{"formula": "hexagonal Ru", "sg": "P6_3/mmc, hexagonal", "case": "decohesion at a (0001) layer of interstitial hydrogen atoms, H coverage 7.9 atoms nm⁻² or 1 per 2 primitive 1×1 cells, no net cell charge, cleavage through a 2.13 Å interlayer gap", "xc": "PBEsol on rescaled r2SCAN geometries", "remark": "not checked against measurements", "change in work of separation per H solute atom vs. the undoped crystal, without surface relaxation [eV]": -0.96, "peak cohesive stress in unrelaxed cleavage, approximated by the stress at r2SCAN's peak-stress opening [GPa]": 36.8, "relative change in peak traction compared with the pure crystal, estimated at the r2SCAN peak opening [%]": -12.5}